DFT results

The (001) facet of orthorhombic ScHfAg [Pnma] (6.0 Å thin film) was studied in DFT (LDA), where its work function equals 3.17 eV.
The (110) facet of tetragonal YSc2Ni3 [P4/mmm] (9.0 Å thin film) was studied in DFT (LDA), where its work function equals 3.51 eV.
A (10-11) film of Mg8Ag6Sn (about 13 Å thick (on the ordered crystal's own axes), with Zn for the outermost Ag) was studied in HSE12s, where its work function equals 3.94 eV.
Within DFT-r2SCAN, the (001) surface of rock-salt ZrN [Fm-3m] (20.5 Å film) is found to have a work function of 2.07 eV. When ZrN (Fm-3m) is measured, the work function is 3.9 eV.